Simulation summary

[DFT-PBE] L10 CuAu, (101) surface plane: surface energy = 0.94 J/m²
[DFT-HSE06] Ga₂SnO₄Cl₂ [C2/m]: theoretical least direct gap = 4.59 eV